Calculated properties

r2SCAN meta-GGA run on Zn₄GeSb₃ (space group Pm-3m, #221), constrained to the Au₄GeSb₃ lattice finished: density of states within about 0.2 eV of the Fermi level = 0.457 states/eV per atom
r2SCAN-L run on TaNb2 (space group Cmmm) finished: density of states within about 0.2 eV of the Fermi level = 1.487 states/eV per atom
r2SCAN meta-GGA run on Cs₂LiCrH₆ (space group P-3m1, #164), AFM stacking of FM (0001) layers finished: net moment = 0.00 μB/atom
HISS+SOC run on CoAgAl₆ (space group R-3, #148) finished: density of states within about 0.2 eV of the Fermi level = 0.312 states/eV per atom
HSE06+D3 run on AlGa₃S₄I₄ (space group Cm, #8) finished: calculated band gap = 2.17 eV
MS-PBEl run on LaNiNb2O7Cl (space group P4/mmm) (remark: doubtful: the run may have ended in a false, metastable or unconverged electronic or spin state) finished: net moment = 0.00 μB/atom
rVV10 run on MgIn₂Ga (space group I-4m2, #119) (remark: doubtful: it includes the strain energy of another functional's geometry) finished: energy of formation = 0.00 eV/atom
HSE06 hybrid DFT run on GaAlBSb₃ (space group Cc, #9), P1-ordered, unlike-pair fraction 71% finished: volume = 24.8 Å³/atom